First-principles data

According to r²SCAN, a dilute Nb solute in B2 YRh (Pm-3m) has a heat of solution of Nb on Y's site of 0.28 eV, a heat of solution of Nb on Y's site at saturation of 0.75 eV, a change of volume by one atom of Nb on Y's site of -6.5 Å³ and a binding energy of Nb on Y's site with a vacancy of -0.04 eV.